DFT results

With r²SCAN, we obtain for Sc3Zn2Al4 (space group C2/m) a stiffness coefficient c44 of 79.9 GPa, a stiffness coefficient c55 of 60.4 GPa, a stiffness coefficient c66 of 77.9 GPa, a stiffness coefficient c15 of -13.1 GPa, a stiffness coefficient c25 of 1.6 GPa and a stiffness coefficient c35 of -20.3 GPa.